Simulation summary

## substrate-free ultrathin film of anatase-type TiO2 (parent space group I41/amd, (112) orientation, 6 cation layers), each surface carrying 1 added NH3 per 29 Å²
one-shot HSE06 on r²SCAN+rVV10 orbitals and geometries results
remark: not checked against measurements; sensitive to the arrangement of H; one-shot gaps come out too wide in this compound; the k-mesh can miss a band edge
mean electron affinity of the two faces: 2.71 eV
theoretical energy band gap (counting any surface states): 4.24 eV

## gas-phase reaction La(iPrCp)3 + HF → La(iPrCp)2F + iPrCpH
transition-state theory on ωB97M-V//PBE0-D3(BJ) results
remark: not checked against measurements; the saddle lies below the separated products; the reactants first form a complex; the barrier from the reactants' complex may be much higher
log10 of the pseudo-first-order rate coefficient (s⁻¹) at 200 °C under 100 Pa of the co-reactant: 4.5
log10 of the pseudo-first-order rate coefficient (s⁻¹) at 300 °C under 100 Pa of the co-reactant: 4.2
log10 of the pseudo-first-order rate coefficient (s⁻¹) at 400 °C under 100 Pa of the co-reactant: 3.9

## gaseous CrI2, name: chromium diiodide
r²SCAN-D4//ωB97X-D3(BJ) results
remark: not checked against measurements
vertical ionization energy: 8.43 eV
ionization energy (adiabatic, cation rearranged): 8.90 eV
adiabatic electron affinity (AEA): 2.91 eV

## a-In-Ga-O (cation ratio In:Ga = 1:1), O atom (bonded to 2 In and 2 Ga; 2.88 Å from the defect) at an O vacancy (charge 0; the missing O was bonded to 3 In; nearest metals In at 1.7 Å, In at 1.9 Å, In at 2.6 Å, Ga at 3.4 Å and Ga at 3.5 Å)
HSE06 on r²SCAN geometries results
remark: such values missed their lab check; a learned potential made the glass
¹⁷O C_Q: 3.24 MHz

## HCl on F-passivated α-Al2O3(1-102) with 8.2 terminal and 8.2 bridging F per nm², 0.82 intact molecules per nm²
r²SCAN+rVV10 results
remark: the surface is metastable, as it has a lower form
surface deformation energy: 0.04 eV
adsorbate strain energy (distortion/interaction analysis): 0.00 eV
interaction energy of adsorbate and substrate frozen in their adsorbed geometries: -0.29 eV
dispersion component of the adsorption energy from the nonlocal correlation functional: -0.12 eV
ΔZPE of adsorption: 0.04 eV
harmonic wavenumber of the highest-frequency adsorbate mode: 2931 cm^-1

## (OH + H)/Si(100)-(2×1) (1 OH and 1 H per dimer, all OH on the same side of the row), aniline adsorbed, 1.18 nm² of surface per supercell
transition-state theory on HSE06-D3(BJ)//r²SCAN+rVV10 results
remark: not checked against measurements
kB T² d ln k_des/dT for molecular desorption at 250 °C: 0.73 eV
common logarithm of k_des in s⁻¹ for the molecularly adsorbed species leaving intact at 150 °C: 9.1
common logarithm of k_des in s⁻¹ for the molecularly adsorbed species leaving intact at 250 °C: 10.7
common logarithm of k_des in s⁻¹ for the molecularly adsorbed species leaving intact at 350 °C: 11.9
common logarithm of k_des in s⁻¹ for the molecularly adsorbed species leaving intact at 450 °C: 12.7

## HfZrO4 (Pc), C on O's site next to C on O's site, polar orthorhombic phase, Hf and Zr in alternate (001) planes, charge -2, on the O site with 2 Hf at 2.12 to 2.24 Å and 2 Zr at 2.15 to 2.26 Å and the O site with 2 Zr at 2.03 to 2.16 Å and 1 Hf at 2.13 Å, atom: Hf with 5 O at 2.04 to 2.20 Å and 2 C at 2.15 to 2.24 Å, 2.1 Å from the defect
r²SCAN results
Hf Bader charge q (ground state): 2.43 e
shift in the QTAIM atomic charge of Hf from its value in the defect-free crystal: -0.23 e

## bare W(110) surface, reaction MoCl5 → MoCl4* + Cl* at a full inhibitor layer of tris(dimethylamino)(methyl)silane (bound by SiMe(NMe2)3 → SiC5H15N2* + C2H6N*; 1.3 per nm²), 1.48 nm² of surface per supercell
r²SCAN+rVV10 results
remark: not checked against measurements; the inhibitors move aside, over an unknown barrier
transition-state energy relative to the separated reactants: -3.14 eV
energy barrier with respect to the adsorbed state: 0.31 eV
ΔE‡ shift of the TS level by the inhibitor (inhibited − uninhibited, best site on each): 3.62 eV
energy change of reaction from isolated reactants to adsorbed products: -3.19 eV